First-principles data

Task: estimate the r²SCAN result for AgAl3As2Te2 (P-4m2) (remark: signs depend on the cell's orientation).
Answer: SHG coefficient d31 22.7 pm/V

Task: estimate the r²SCAN result for Ca2ZnO3 (Cmc21) (remark: signs depend on the cell's orientation).
Answer: SHG coefficient d33 3.92 pm/V, SHG coefficient d31 0.22 pm/V and SHG coefficient d32 0.10 pm/V

Task: estimate the r²SCAN result for MgCd₃O₄ (No. 215) (remark: signs depend on the cell's orientation).
Answer: SHG coefficient d14 -31.6 pm/V

Task: estimate the r²SCAN result for Tb₃CuSnS₇ (No. 173) (remark: signs depend on the cell's orientation).
Answer: SHG coefficient d33 -5.45 pm/V and SHG coefficient d31 -3.04 pm/V

Task: estimate the r²SCAN result for Cd₃BeO₄ (No. 31) (remark: signs depend on the cell's orientation).
Answer: SHG coefficient d33 24.9 pm/V, SHG coefficient d31 -18.2 pm/V and SHG coefficient d32 -14.3 pm/V

Task: estimate the r²SCAN result for Zr₆O₁₁ (No. 25) (remark: signs depend on the cell's orientation).
Answer: SHG coefficient d31 -25.1 pm/V, SHG coefficient d32 24.0 pm/V and SHG coefficient d33 -1.15 pm/V

Task: estimate the r²SCAN result for Mg₂Cd₂TeSe₃ (No. 5) (remark: signs depend on the cell's orientation).
Answer: SHG coefficient d23 -13.6 pm/V, SHG coefficient d16 13.1 pm/V, SHG coefficient d14 -8.51 pm/V and SHG coefficient d22 0.23 pm/V

Q: What does r²SCAN give for Cu₄SnP₁₀ (No. 160) (remark: signs depend on the cell's orientation)?
A: The SHG coefficient d22 is 115 pm/V, the SHG coefficient d33 is 60.0 pm/V and the SHG coefficient d31 is 43.8 pm/V.

Q: What does r²SCAN give for SrSn₃Se₄ (No. 6) (remark: signs depend on the cell's orientation)?
A: The SHG coefficient d11 is 90.1 pm/V, the SHG coefficient d12 is 64.2 pm/V, the SHG coefficient d13 is 48.6 pm/V, the SHG coefficient d32 is 16.5 pm/V, the SHG coefficient d33 is -7.10 pm/V and the SHG coefficient d31 is -1.54 pm/V.

Q: What does r²SCAN give for BaZnSiO4 (P63) (remark: signs depend on the cell's orientation)?
A: The SHG coefficient d33 is 0.75 pm/V and the SHG coefficient d31 is -0.47 pm/V.

Q: What does r²SCAN give for TeSe₅ (No. 5) (remark: signs depend on the cell's orientation)?
A: The SHG coefficient d22 is 261 pm/V, the SHG coefficient d16 is -240 pm/V, the SHG coefficient d14 is -21.6 pm/V and the SHG coefficient d23 is 7.25 pm/V.

Q: What does r²SCAN give for ZrOSe (No. 198) (remark: signs depend on the cell's orientation)?
A: The SHG coefficient d14 is 37.1 pm/V.